hafnon (HfSiO4), B_Si-P_Si pair, charge +1, spin 1/2, about Cs symmetry, nucleus: Hf with 8 O at 2.07 to 2.34 Å, 3.91 Å from the atom with the most spin / HSE (remark: the isotropic part lacks core polarization) / hafnium-177 hyperfine interaction tensor eigenvalue closest to zero: -2.35 MHz / ¹⁷⁷Hf HFC principal value Aii (second largest in magnitude): -3.01 MHz / ¹⁷⁷Hf principal hyperfine coupling constant (largest in magnitude): -3.09 MHz